Sn2TeS (space group Pmc21) was studied in r2SCAN+rVV10, where its energy above hull equals 43 meV/atom, its cohesive energy equals 3.49 eV/atom, its density equals 5.71 g/cm³ and its formation energy with spin-orbit coupling equals -0.349 eV/atom. Tl<sub>2</sub>PrBiS<sub>4</sub> (space group P2/m, No. 10) was studied in r2SCAN+rVV10, where its volume equals 27.5 Å³/atom.